At the r2SCAN meta-GGA level, CaMg2Rh (space group Cmcm) shows a lattice constant a of 4.255 Å, a lattice constant b of 10.47 Å and a lattice constant c of 7.971 Å.

According to PET-OMat-S (machine-learned potential), ordered MgS₀.₂Se₀.₈ (space group Immm) has a volume of 20.3 Å³ per atom.

At the r2SCAN+rVV10 level, the (1 0 1) face of Rb₂TeBr₄I₂ (space group I4/m) (slab thickness = 19.1 Å) shows a calculated smallest direct gap of 1.942 eV.

According to DFT (PBEsol), a neutral O vacancy (2-fold site) in EuSeO3Cl (space group Pnma) (24-atom cell) has a mean outward shift of the defect site's first shell of neighbours of 0.108 Å and a largest shift of a host atom of 0.459 Å.

According to r2SCAN+rVV10, a neutral Ni-on-Ag antisite in Ni4AgAl5 (space group P4/mmm) (40-atom cell) has a density of states within about 0.4 eV of the Fermi level of 0.363 states/eV per atom.

According to HSE06 hybrid DFT, a neutral Al vacancy (next to 10 Al and 1 Mn) in MnCoAl12 (space group Amm2) (42-atom cell) has a density of states within about 0.4 eV of the Fermi level of 0.234 states/eV per atom.

At the DFT (PBEsol) level, Br substituting for O (site 1 of 6) in Bi2S3O12 (space group C2/c) (1 in 24) shows a net spin moment of the cell of 1 μB and a largest spin moment on one atom of 0.347 μB.

At the r2SCAN+SOC level, Zr3NbN3 (space group Cmcm) shows a formation energy of -1.60 eV per atom.

At the r2SCAN meta-GGA level, the (10-10) face of Ta₂NiAl₃ (space group P6₃/mmc) (slab thickness = 8.8 Å) shows a density of states within about 0.2 eV of the Fermi level of 0.621 states/eV per atom.

According to HSE06 hybrid DFT, a neutral V(Sb) center in Mn₂Pd₅Sb (space group Pbam) (calculated in a cell of 32 atoms) has a density of states within about 0.4 eV of the Fermi level of 0.221 states/eV per atom, a net spin moment of the cell of 0.000 μB and a largest spin moment on one atom of 4.494 μB.

According to PET-MAD-S 1.6 (machine-learned potential), RbAgZnS2 (space group Cmme) has a volume of 25.4 Å³ per atom.

According to r2SCAN meta-GGA, HfZrTi₂Pd₄Cu₄Al₄ (space group I-42m) has a density of states within about 0.4 eV of the Fermi level of 0.423 states/eV per atom and an energy of mixing from HfTiPd2Cu2Al2 and ZrTiPd2Cu2Al2 in the P-4m2 structure of 0.099 meV/atom.

According to HISS, a neutral Sc(Au) center in ScNi₂Au (space group P4/mmm) (calculated in a cell of 32 atoms) has a density of states within about 0.4 eV of the Fermi level of 0.258 states/eV per atom.

At the optB88-vdW level, Ni2In-type FeNiGe (remark: not the ground state) shows a density of states within about 0.2 eV of the Fermi level of 1.016 states/eV per atom, a spin polarisation near the Fermi level of -57.14 % and a largest spin moment on one atom of 2.270 μB.

According to HSE06 hybrid DFT, a F(O) center (6-fold site) in Ca₆TaO₈ (space group I4/mmm) (1/16 substitution) has a substitution energy of 1.84 eV.

According to DFT (PBEsol), a sheet of SrGe2As2 has an electron affinity of 3.74 eV.

At the HSE06 hybrid DFT level, a Ni(Cr) center in Rb₂CrH₅ (space group P4/mmm) (1/4 substitution) (remark: not the ground state) shows a substitution energy of -0.13 eV.

At the r2SCAN meta-GGA level, Sc₂Al₃SiGe (space group Cm) shows a mean distance from Ge to its 9 nearest neighbours of 2.727 Å and a mean distance from Si to its 9 nearest neighbours of 2.707 Å.

According to DFT (PBEsol), the (0 1 0) face of V₃Se₄ (space group C2/m) (slab thickness = 6.7 Å) (remark: not the ground state; doubtful) has a magnetic moment of 0.29 μB per atom.

According to LAK, HfTi4C5 (space group I4/mmm) has a density of states within about 0.4 eV of the Fermi level of 0.129 states/eV per atom.

At the DFT (PBEsol) level, the (1 0 0) face of Pt₃Ni (space group I4/mmm) (slab thickness = 7.7 Å) shows a density of states within about 0.2 eV of the Fermi level of 1.646 states/eV per atom, a spin polarisation near the Fermi level of -21.26 % and a largest spin moment on one atom of 0.751 μB.

According to r2SCAN meta-GGA, a neutral Cu vacancy (next to 4 Cu, 4 Pd and 4 Pt) in Pt2PdCu3 (space group P4/mmm) (54-atom cell) has a mean outward shift of the defect site's first shell of neighbours of -0.030 Å and a largest shift of a host atom of 0.072 Å.

According to DFT (PBEsol), a neutral In vacancy in In3Ga4As7 (space group R3) (28-atom cell, from the pure elements) has a formation energy of 3.21 eV.

At the DFT (PBEsol) level, a P(S) center in Zr₄CuSe₄S₄ (space group I-4m2) (1/8 substitution) shows a density of states within about 0.4 eV of the Fermi level of 0.229 states/eV per atom.

At the DFT-LDA level, the (1 0 0) face of YNiP₂ (space group I-4m2) (slab thickness = 3.8 Å) shows a density of states within about 0.2 eV of the Fermi level of 0.443 states/eV per atom.

According to PBEsol+D3, a neutral V(Al) center (next to 4 As) in In₃Al₃P₂As₄ (space group C222) (24-atom simulation cell, with respect to the elemental phases) (remark: doubtful: it includes the strain energy of another functional's geometry) has a formation energy of 3.76 eV.

At the AM05 level, HfTiAg2 (space group Cmm2) shows a density of states within about 0.4 eV of the Fermi level of 0.590 states/eV per atom.

According to DFT (PBEsol), a Ni(Rh) center (next to 3 Cr and 9 Rh) in CrRh₃ (space group P-6m2) (1/27 substitution) has a density of states within about 0.4 eV of the Fermi level of 1.119 states/eV per atom.

At the PET-OMat-S (machine-learned potential) level, the (11-20) surface of Hf2WTiC4 (space group R3m) (7.9 Å film) shows a surface energy of 2.99 J/m².

At the PET-OMAD-S (machine-learned potential) level, Cs4Au2Cu2TeSe2S (space group P1) shows a shear modulus (Hill average) of 6.17 GPa, a Young's modulus (Hill average) of 16.25 GPa, a highest zone-centre vibration of the computed cell of 374.5 cm⁻¹, an energy of mixing from Cs2AuCuTeSe and Cs2AuCuSeS in the Cm structure of 3.184 meV/atom, a Poisson's ratio (Hill average) of 0.316 and a longitudinal speed of sound in a polycrystal of 2.126 km/s.

At the r2SCAN+D3(BJ)-ATM level, a neutral Heᵢ center in HfVSi₂O₇ (space group C2) (33-atom simulation cell, with respect to the elemental phases) shows a formation energy of 0.56 eV.

At the DFT (PBEsol) level, a 2D form of ordered Hf₀.₂₅Zr₀.₇₅S₂ (space group P2/m) (2L) shows an ionization energy of 6.44 eV.